First-principles data

formula & space group & system & lab value & theory & remark & result \\
\hline
AuRa & #221 & - & - & linear response in PBEsol & - & electron-phonon coupling constant 0.60 \\
Pd2YbLa2 & #65 & - & - & PBE & - & E_form -0.65 eV atom⁻¹ \\
NaAlSiS4 & I-4 & - & - & an optimally tuned hybrid (PBE-based) & - & calculated direct–fundamental bandgap difference (optimally tuned hybrid functional) 0.02 eV; optimally tuned αSR 36.0 %; Wannier spread Ω of the orbital used for tuning 1.93 Å² \\
MgCd(SCN)4 & Pc & - & - & r2SCAN & - & average volume per atom 23.3 Å^3/atom \\
Au2BaGeSe4 & #23 & - & - & r²SCAN+rVV10 & - & E_form -0.77 eV atom⁻¹ \\
ScSbO4 & #109 & - & - & a calculation of effective masses (r²SCAN on HSE06's structure, without spin-orbit coupling) & - & average hole effective mass 1.89 m₀; m*_DOS,e 0.38 m₀; smallest principal value of the conduction-band effective mass tensor 0.33 m₀; largest principal value of the conduction-band effective mass tensor 0.42 m₀; energy of the next band above the CBM at the same k-point, relative to the CBM 1.78 eV; hole DOS mass 1.83 m₀ \\
LuAlCO & P3m1 & temperature: 300 & - & r2SCAN & - & maximum directional lattice thermal conductivity at room temperature from the Boltzmann transport equation with r2SCAN 24.98 W/m·K; r2SCAN BTE phonon thermal conductivity κph in the direction of poorest heat conduction at room temperature 20.40 W/m·K; lattice thermal conductivity anisotropy ratio κ_max/κ_min at room temperature (BTE, r2SCAN) 1.22; mean κ_lat at room temperature with no phonon–isotope scattering (r2SCAN phonon BTE) 23.47 W/m·K; average frequency-normalised phonon linewidth at room temperature (Boltzmann transport, r2SCAN) 1.0 %; coherence fraction κC/(κP + κC) at room temperature from r2SCAN BTE calculations 0.0 % \\
AgCaSb & #62 & - & - & r2SCAN & without LO-TO splitting & highest-frequency Γ mode without LO–TO splitting 211 1/cm \\
LuCsS2 & #194 & - & - & r²SCAN+rVV10 & - & minimum optical vibrational frequency 37 1/cm; highest phonon frequency 297 1/cm \\
Zr6OsSb2 & P-62m & - & - & PBEsol & - & theoretical density 8.54 g/cc; density of states at the Fermi energy 1.06 per eV per atom \\
AuTi3B4 & #187 & - & - & r2SCAN & - & E_form -0.90 eV atom⁻¹ \\
NaTlS2 & I4/mcm & - & - & r2SCAN & - & E_form -0.65 eV atom⁻¹ \\
MnPbTeI2 & #156 & - & - & r²SCAN+rVV10 & - & maximum local magnetic moment 4.53 Bohr magnetons; magnetic polarization J 0.00 T; energy of the lowest non-ferromagnetic order relative to the ferromagnetic state -1 meV per magnetic atom \\
UO3 & P-3m1 & - & UO3 (phase not stated): formation enthalpy = -1221 kJ/mol (298 K) & r²SCAN+rVV10 & - & E_form -3.12 eV atom⁻¹ \\
perovskite MgNaH3 & - & - & - & HSE06 & - & calculated electronic band gap 4.58 eV \\
HfCaBr6 & #148 & - & - & r²SCAN+rVV10 & - & theoretical density 4.72 g/cc; signed distance to the hull of all other phases (positive above) 21 meV atom⁻¹; E_coh 4.05 eV atom⁻¹ \\
Co2LaB2 & #139 & wavelength: 633, thickness: 10 & - & r²SCAN, for the best-conducting or the mean polarisation & - & energy of the lowest-lying plasmon mode for the most conducting or the mean polarization 13.95 eV \\
TlNbOBr4 & C2 & - & - & r²SCAN+rVV10, averaged at 300 K & - & average hole effective mass 0.69 m₀ \\
Cs2Te5 & #12 & - & - & HSE06 & - & calculated electronic band gap 1.03 eV \\
BaMn2Sb2 & P-3m1 & - & - & r²SCAN+rVV10 & - & E_form -0.68 eV atom⁻¹ \\
Sn2Hf6B & #189 & - & - & r2SCAN & - & calculated electronic band gap 0.00 eV \\
Cu2As3P & #7 & - & - & r2SCAN & without LO-TO splitting & highest-frequency Γ mode without LO–TO splitting 390 1/cm \\
Tl4BS3Br & Cm & - & - & r2SCAN & - & E_form -0.58 eV atom⁻¹ \\
K3Be4P5O18 & #18 & - & - & r2SCAN & - & ε∞ 2.23 \\